DFT results

PBEsol on HSE06 geometries run on InGaZnO4 (IGZO) (space group #10), zinc-on-indium antisite defect (Zn_In), Ga and Zn ordered in rows, charge 0, spin 1/2, on the In site with 6 O at a mean 2.19 Å, about C2h symmetry, nucleus: In with 6 O at 2.16 to 2.23 Å, 2.18 Å from the atom with the most spin, mean of 4 alike finished: NQCC of ¹¹⁵In = 134 MHz, Voronoi spin population of the atom = -0.001 electrons
r²SCAN run on Mo3Si (space group Pm-3n), free-standing 0.78 nm thick (110) film, 9 atomic layers, both faces Si-terminated, 300 K, current along [1-10] (remark: not checked against measurements) finished: ballistic conductance per unit width = 5.04 G₀/nm, ballistic conductance per unit cross-sectional area = 0.502 ×10¹⁵ S/m², area-normalized ballistic conductance relative to bulk = 0.642, σ/σ_bulk (same constant τ) = 0.407
rev-vdW-DF2//r2SCAN+rVV10 run on Si(100)-(2×1):H with one H on each dimer atom, etch step (*Si)2(*SiH)SiH + MeOH(g) → (*Si)2(*SiH)Si(OCH3) + H2(g) (MeOH replacing H), surface unit cell of 1.18 nm² (remark: not checked against measurements) finished: adsorption energy E_ads prior to reaction, with negative values for exothermic adsorption = -0.26 eV, overall reaction energy, separated reactants to separated products = -0.75 eV, energy of the adsorbed product state with respect to the separated reactants = -0.81 eV, desorption energy of the volatile product = 0.06 eV
LDA on rescaled PBEsol geometries run on RuAl (ruthenium aluminide) (space group #221), step along [011] on the Al-terminated (100) surface, unreconstructed, one layer high, from the vicinal (3 -1 1) surface with terraces 6.3 Å wide, third lowest-energy edge termination in PBEsol at midway chemical potentials, whose least coordinated atom is Al with 7 neighbours, with 1 fewer Al atom per period than the crystal and its terraces would have (remark: such dipoles came out smaller than the few measured ones) finished: step dipole per period along the edge (positive values lower the work function) = -0.878 D
HISS run on O-deficient site (V_O) with added S close to the a-SiO2/a-InGaZnO4 interface, distance from interface 1 into the amorphous InGaZnO4: 0.8 Å (remark: one site in one model; the same calculation in HSE06 missed its lab check) finished: Fermi level above the amorphous InGaZnO4 VBM at which charge states +2 and 0 have equal formation energy = 2.35 eV
binary-encounter-Bethe (BEB) theory on Hartree-Fock orbitals with an ωB97M-V threshold run on gaseous CdBr, name: cadmium monobromide (remark: not checked against measurements) finished: total electron-impact ionization cross section at 70 eV = 8.65 Å², total electron-impact ionization cross section at 100 eV = 8.19 Å², total electron-impact ionization cross section at 200 eV = 6.42 Å², total electron-impact ionization cross section at 500 eV = 3.82 Å², total electron-impact ionization cross section at 1000 eV = 2.34 Å²
PBEsol on r2SCAN+rVV10 geometries run on (Y_Zr, V_O) defect pair at the 180° domain wall parallel to (010) in the polar orthorhombic Pca2₁ phase of ZrO2, Pbca-like wall with tetragonal mode reversed and polar layers in registry, q = +1, defect pair at (0, 0, 0) and (-0.25, -0.25, -0.25) in the nonpolar parent cell, 3-fold coordinated O site, one pair per 54 Å² of wall, wall motion with O passing through the cation plane (remark: not checked against measurements) finished: ΔE‡ for motion of the undefected domain wall, same area of wall = 0.650 eV
HSE06 ΔSCF on r2SCAN geometries run on zinc-blende InP (space group F-43m), O on P's site, charge +1, atom: P with 4 In at 2.56 to 2.59 Å, 4.1 Å from the defect (remark: such values missed their lab check, which had only other elements; one k-point can split like atoms by about 0.3 eV) finished: P 2p binding energy shift with respect to the pristine bulk = 0.27 eV